DFT results

o-Hf$_{0.5}$Zr$_{0.5}$O$_2$(100) on a-SiO$_2$, Zr atom (bonded to 6 O at 2.09 to 2.44 Å and 1 Cl at 2.45 Å; bonded to the added Cl; 1.8 Å into the orthorhombic Hf0.5Zr0.5O2 from the interface) at an O vacancy with added Cl (charge -1; 0.6 Å into the orthorhombic Hf0.5Zr0.5O2 from the interface) in a stack by HSE06 ΔSCF (remark: atoms' shifts narrowly missed their lab check; one small model of the interface; the alloy is an ordered stand-in) → Zr 3d CLS referenced to the mean line inside the orthorhombic Hf$_{0.5}$Zr$_{0.5}$O$_2$ without the defect -2.72 eV
AlN, Zr-for-Al substitution adjacent to an Y-for-Al substitution, charge +1, atom: Zr with 5 N at 2.03 to 2.76 Å, part of the defect by PBEsol ΔSCF on r2SCAN geometries (remark: such values missed their lab check, which had only other elements) → Zr 3d core-level shift with respect to Zr_Al in the +1 charge state -0.20 eV
hexagonal La2O3 (P-3m1), Zr on La's site next to interstitial H, charge +2, on the O site with 4 La at 2.37 to 2.45 Å, atom: Zr with 5 O at 2.03 to 2.14 Å and 1 H at 2.51 Å, part of the defect by r2SCAN ΔSCF (remark: such values missed their lab check, which had only other elements) → Zr 3d core-level shift with respect to Zr_La in the +1 charge state -0.10 eV, initial-state term of ΔE$_B$(Zr 3d) (reference: Zr on the La site, defect charge +1) -0.21 eV, final-state contribution to the Zr 3d core-level shift relative to Zr on the La site in charge state +1 0.11 eV
amorphous ZrO2 between TiN(001) electrodes with 5.2 more O per nm², Zr atom (bonded to 5 O at 2.06 to 2.33 Å and 2 N at 2.09 to 2.73 Å; bonded to the added N; 2.7 Å into the amorphous ZrO2 from the electrode's outer plane) at N on O's site (2.0 Å into the amorphous ZrO2 from the electrode's outer plane) in a stack by r2SCAN ΔSCF (remark: atoms' shifts narrowly missed their lab check; one small model of the interface) → Zr 3d core-level shift relative to the same atom in the defect-free structure -0.42 eV
monoclinic ZrO$_2$, Ga-for-Zr substitution adjacent to a Cl-for-O substitution, charge -2, on the O site with 3 Zr at 2.05 to 2.16 Å, atom: Zr with 6 O at 2.10 to 2.30 Å, 1 Ga at 2.87 Å and 1 Cl at 2.88 Å, 2.1 Å from the defect by r2SCAN ΔSCF (remark: such values missed their lab check, which had only other elements) → Zr 3d binding energy shift with respect to the pristine bulk -0.66 eV, initial-state component of the zirconium 3d XPS chemical shift, referenced to the defect-free host -0.20 eV, screening contribution to the Zr 3d binding-energy shift with respect to the pristine crystal -0.46 eV
orthorhombic Hf0.5Zr0.5O2 between W(001) electrodes with 6.0 more O per nm², Zr atom (bonded to 7 O at 2.06 to 2.28 Å; bonded to the added O; 2.7 Å into the orthorhombic Hf0.5Zr0.5O2 from the electrode's outer plane that the polarization points towards) at interstitial O (1.9 Å into the orthorhombic Hf0.5Zr0.5O2 from the electrode's outer plane that the polarization points towards) in a stack by LAK ΔSCF on r2SCAN geometries (remark: atoms' shifts narrowly missed their lab check; one small model of the interface; the stack has a lower, rebuilt form; includes a wider rearrangement of the stack; without the defect, a final state screened by an electron from the metal, up to 1 eV under the poorly screened one; a final state screened by an electron from the metal, up to 1 eV under the poorly screened one) → Zr 3d core-level shift relative to the same atom in the defect-free structure -0.04 eV
non-crystalline ZrO$_2$ layer over a non-crystalline Al$_2$O$_3$ underlayer, Zr atom (bonded to 6 O at 2.03 to 2.22 Å; 3.3 Å from the defect's centre; 3.7 Å into the amorphous ZrO2 from the interface) at an O vacancy (charge -2; 4.2 Å into the amorphous ZrO2 from the interface) in a stack by PBEsol ΔSCF on HSE06 geometries (remark: atoms' shifts narrowly missed their lab check; one small model of the interface) → ΔBE(Zr 3d) vs. the interior mean of defect-free amorphous ZrO$_2$ -1.55 eV, Zr 3d initial-state shift with respect to the average binding energy in the interior of the amorphous ZrO$_2$ without the defect -0.81 eV, core-hole screening part of the zirconium 3d XPS peak shift from the mean position inside the defect-free amorphous ZrO$_2$ layer -0.74 eV
cubic Sc2O3 (Ia-3), Mg on Sc's site next to Zr on Sc's site, charge 0, on the Sc site with 6 O at 2.12 Å and the Sc site with 6 O at 2.08 to 2.16 Å, atom: Zr with 6 O at 2.05 to 2.15 Å, part of the defect by HSE06 ΔSCF on r2SCAN geometries (remark: such values missed their lab check, which had only other elements) → Zr 3d core-level shift with respect to Zr_Sc in the +1 charge state -0.34 eV
HfZrO$_4$ (Pc), H interstitial adjacent to a La-for-Zr substitution, polar orthorhombic phase, Hf and Zr in alternate (001) planes, charge -2, atom: Zr with 7 O at 2.10 to 2.34 Å and 1 H at 2.12 Å, 2.1 Å from the defect by PBEsol ΔSCF on r2SCAN geometries (remark: such values missed their lab check, which had only other elements) → Zr 3d binding energy shift with respect to the pristine bulk -0.40 eV